* F3Si-OCH3: OrbMol (a learned potential, on PBE0 structures) Si-O bond energy 5.372 eV, reaction energy with an F atom -1.438 eV
* H2FSi-OH molecule: MP2 (Psi4) Si-O bond energy 5.891 eV, reaction energy with a CF radical -2.457 eV